Formula; Space group; Case; Functional; Remark; Result; measured
ordered Hf0.5Zr0.5N; Pm, No. 6; V(Hf)[0] center (site 3 of 3), 24 atoms per supercell; GGA-PBEsol; -; electronic DOS in a window of about ±0.4 eV centered on the Fermi energy 0.259 states/eV per atom; -
Zn6SSe5; P3m1; neutral Se vacancy (site 2 of 5), 36-atom cell, from the pure elements; r2SCAN+SOC; doubtful: it includes the strain energy of another functional's geometry; defect formation enthalpy ΔH_f 3.81 eV; -
VGeSn; Fdd2; (010) surface, 6.7 Å film; GGA-PBEsol; doubtful; vacuum work function 4.32 eV; -
Cd2Zn2S3Se; Pm, No. 6; Sb(S) center (site 2 of 3), x_Sb = 16.7%; r2SCAN meta-GGA; -; "unit-cell edge length a 7.011 Å; unit-cell edge length b 4.136 Å; lattice parameter c 7.063 Å; average of the 4 shortest interatomic distances from the doping site 2.616 Å; change in cell volume per atom 4.605 %"; -
Zn2PBr; -; freestanding sheet; GGA-PBEsol; doubtful; ionization potential (IP) 4.30 eV; -
ordered NiGe0.5Si0.5; P21/m, No. 11; Zn(Si) center, 1 out of 8; r2SCAN meta-GGA; -; electronic DOS in a window of about ±0.4 eV centered on the Fermi energy 0.274 states/eV per atom; -
TiSnS4; Imma; -; PET-MAD-S 1.6 (machine-learned potential); -; "Voigt–Reuss–Hill shear modulus 29.36 GPa; Young's modulus E in the Hill approximation 72.76 GPa; Voigt-Reuss-Hill Poisson ratio ν_VRH 0.239; longitudinal sound velocity v_l (polycrystalline) 4.788 km/s; polycrystalline transverse sound velocity 2.804 km/s; θ_D from the mean sound velocity 331.1 K"; -
BaCu3Ga4; P4/mmm, No. 123; -; vdW-DF-cx; -; electronic DOS in a window of about ±0.4 eV centered on the Fermi energy 0.447 states/eV per atom; -
WMoN2; P63/mmc; neutral N interstitial, 32-atom cell; GGA-PBE; -; largest atomic shift in the host crystal 0.666 Å; -
ordered PdGe0.5Si0.5; Pmn21, No. 31; (100)-oriented surface, 5.2 Å thick film; GGA-PBEsol; -; vacuum work function 4.57 eV; -
FeCuCo2Mn2Ni2; P4mm, No. 99; -; GGA-PBE; -; "largest on-site spin moment 3.178 μ_B; mixing enthalpy with respect to P4mm FeCoMnNi and P4mm CuCoMnNi -7.769 meV atom⁻¹"; -
CrB-type ZrSi; -; (010)-oriented surface, 14.8 Å thick film; GGA-PBEsol; -; E_surf 2.25 J/m^2; -
Li2SbAsO6; R3, No. 146; -; SevenNet-l3i5 (machine-learned potential); -; volume 10.9 A^3/atom; -
rutile (TiO2); -; (100)-oriented surface, 6.9 Å thick film; GGA-PBEsol; -; E_surf 0.92 J/m^2; TiO2 (rutile, P42/mnm): mean surface energy = 2.2 J/m² (anhydrous surface)
MgCdTe2; P-4m2; S substituting for Te, 1 in 16; GGA-PBE; -; ΔE_sub -0.51 eV; -
PbHgSeTe; P63mc, No. 186; freestanding sheet, 2 layers thick; PBE+D3; doubtful; EA 5.41 eV; -
Li8SeS3O16; P1, No. 1; -; r2SCAN meta-GGA; -; electron effective mass m* 1.49 m_e; -
Pt3S2Se4; -; freestanding sheet; AM05; doubtful: the run may have ended in a false, metastable or unconverged electronic or spin state; vacuum work function 6.03 eV; -
RbCl; Cmmm, No. 65; Ba(Rb) center, -1.2% equibiaxial strain parallel to (110), Ba doping level 25%; GGA-PBEsol; doubtful; "net spin magnetization integrated over the cell 0.472 μ_B; largest on-site spin moment 0.050 μ_B"; -
InAlCTe; R3m, No. 160; -; GGA-PBEsol; -; electronic DOS in a window of about ±0.4 eV centered on the Fermi energy 0.310 states/eV per atom; -
Cr2MoO9; Cmmm, No. 65; -; PET-MAD-S 1.6 (machine-learned potential); -; volume 13.4 A^3/atom; -
LaMn2Si2; I4/mmm, No. 139; (101)-oriented surface, 7.5 Å thick film; GGA-PBE; -; "electronic DOS in a window of about ±0.2 eV centered on the Fermi energy 0.828 states/eV per atom; spin polarization near the Fermi level -5.31 %; largest on-site spin moment 2.616 μ_B"; -
TiTaGeSi3; C2, No. 5; -; RPBE; -; electronic DOS in a window of about ±0.2 eV centered on the Fermi energy 0.269 states/eV per atom; -
HfZr2VSe8; C2/m, No. 12; freestanding sheet, 2 layers thick; PBE+D3(BJ); -; vacuum work function 5.47 eV; -